Computed values

We ran GGA-PBE on Zr3CN (R3c) (+3.6% biaxial strain in the (0001) plane) and found that its calculated energy gap is 0.00 eV. We ran MACE-MPA-0 (machine-learned potential) on hexagonal W4ZrC5 (P-6m2, No. 187) and found that its compression modulus is 405 GPa.